NH₂/NH-terminated β-Si₃N₄(0001) with 6.0 NH₂ nm⁻² and 6.0 NH nm⁻², C atom (in C3H7Cl2Si; bonded to 2 H, C and Si) of the adsorbed product of the step N-H* + Si(nPr)Cl3 → N-Si(nPr)Cl2* + HCl, coverage = 0.67/nm2 by HSE06 ΔSCF on r²SCAN+rVV10 geometries (remark: its lab check passed, but had no case like this; the product may have lower forms) → core-level C 1s binding energy (from the vacuum level of the adsorbate-free surface, calibrated to one measured line) 288.74 eV
Cu (Fm-3m), free-standing 5.06 nm thick (110) film, 40 atomic layers by DFT (r2SCAN) (remark: not checked against measurements) → excess energy over the bulk crystal (0 K) 0.051 eV/atom, excess energy per nominal surface area (0 K) 1.80 J/m²
interstitial H in amorphous In-Ga-O with an In/Ga atomic ratio of 3/1, avg. over sites by hybrid DFT (HSE06) (remark: a learned potential made the glass; not checked against measurements; leaves out levels buried in the valence band, so may be too shallow; some of its traps are shallow in r2SCAN, and may ionise in a larger cell) → filled Kohn-Sham defect level relative to the conduction band minimum (charge -1, as a hydroxyl beside two trapped electrons) -0.66 eV
Al-doped polar orthorhombic (Pca2_1) Hf₀.₅Zr₀.₅O₂ with Al on 6.25% of cation sites, compensating vacancies on 1.56% and uncompensated vacancies on 1.56% of the O sites, cell and ions relaxed to zero stress, single Hf₁₅Zr₁₅Al₂O₆₂ SQS cell by DFT (r2SCAN) (remark: not checked against measurements) → calculated band gap (counting any defect levels) 1.57 eV
bare m-HfO₂(-111) surface, reaction Hf(HCOO)2* + HCOOH(g) → Hf(HCOO)3* + H* (on O) at a top Hf atom (originally bonded to 6 O), surface unit cell of 1.31 nm² by ωB97M-V//r²SCAN+rVV10 (remark: not checked against measurements; a state may be metastable) → reaction energy of the ligand's uptake -1.93 eV
OH-terminated amorphous SiO₂ (4.1 OH nm⁻²), reaction hexyne → C6H10(HO)* (in which the surface's Si-O bond parts, with what it took from the surface in brackets; hexyne = 3-hexyne), supercell area 1.45 nm², p_gas = 10 Pa by transition-state theory on r²SCAN+rVV10 (remark: this method missed its lab check on sticking probabilities; one patch of a glass that a learned potential made; the slab has a lower form; with estimated vibrations) → log10 of the prefactor of the reaction from the adsorbed state in s⁻¹ (250 °C) 11.0, log10 of the rate constant of the reaction from the adsorbed state in s⁻¹ (250 °C) -7.7
In-Ga-Zn oxide (amorphous, 3:1:2 metal atomic ratio), In atom (neighbours O at 2.08, 2.09, 2.12, 2.14, 2.26 and 2.27 Å; nearest metal In at 3.13 Å; 2.58 Å from the defect) at interstitial H (charge +1; as a hydroxyl; nearest metals In at 2.4 Å, In at 2.6 Å, In at 2.8 Å, In at 2.9 Å and In at 3.4 Å) by DFT (r2SCAN) (remark: such values missed their lab check, which had only other elements; a learned potential made the glass) → quadrupole coupling C_Q of ¹¹⁵In 141 MHz, field-gradient asymmetry η 0.48
H₂O* dissociation to OH* + H* at the (10-11) surface of ruthenium by r²SCAN+rVV10//rev-vdW-DF2 (remark: not checked against measurements) → reaction energy (each species adsorbed separately) -0.97 eV